DFT results

## tetragonal Sr$_{2}$Pt$_{4}$Si$_{3}$ [I-4m2, #119]
r2SCAN meta-GGA results
density of states N(E) averaged over approximately E$_{F}$ ± 0.2 eV: 0.564 states/eV per atom

## (111)-oriented cubic IrRh$_{3}$ surface [Pm-3m, #221], 4.4 Å film
r2SCAN+SOC results
density of states N(E) averaged over approximately E$_{F}$ ± 0.2 eV: 1.534 states/eV per atom

## Hf2Ti2Se7Te [Pm], sheet, 1 layer
SCAN+rVV10 results
density of states N(E) averaged over approximately E$_{F}$ ± 0.2 eV: 0.204 states/eV per atom

## (110)-oriented tetragonal HfPdCu surface [I4mm, #107], 14.3 Å film
BEEF-vdW results
remark: doubtful
density of states N(E) averaged over approximately E$_{F}$ ± 0.2 eV: 0.481 states/eV per atom

## (11-20)-oriented rhombohedral YZrPSe surface [R3m, #160], 7.5 Å film
r2SCAN meta-GGA results
density of states N(E) averaged over approximately E$_{F}$ ± 0.2 eV: 0.530 states/eV per atom

## bct Sn [I4/mmm], (001) surface, 11.8 Å film
WC results
remark: doubtful
density of states N(E) averaged over approximately E$_{F}$ ± 0.2 eV: 0.618 states/eV per atom

## HfTaAu [P4/nmm], (100) surface, 10.3 Å film
optB86b-vdW results
density of states N(E) averaged over approximately E$_{F}$ ± 0.2 eV: 0.864 states/eV per atom

## tetragonal VFeGa [I4mm, #107]
r2SCAN meta-GGA results
density of states N(E) averaged over approximately E$_{F}$ ± 0.2 eV: 0.500 states/eV per atom
average Fermi velocity: 2.215 10⁵ m/s

## Sc3RuPt2 [P4/mmm]
r2SCAN+SOC results
density of states N(E) averaged over approximately E$_{F}$ ± 0.2 eV: 0.320 states/eV per atom

## tetragonal ZrTa$_{2}$NbN$_{4}$ [P4mm, #99]
HSE06 hybrid DFT results
density of states N(E) averaged over approximately E$_{F}$ ± 0.2 eV: 0.345 states/eV per atom

## tetragonal RhAu$_{8}$ [I4/mmm, #139]
HSE06 hybrid DFT results
density of states N(E) averaged over approximately E$_{F}$ ± 0.2 eV: 0.337 states/eV per atom

## (100)-oriented monoclinic MgCu$_{5}$ surface [C2/m, #12], 11.6 Å film
MS0 results
density of states N(E) averaged over approximately E$_{F}$ ± 0.2 eV: 0.350 states/eV per atom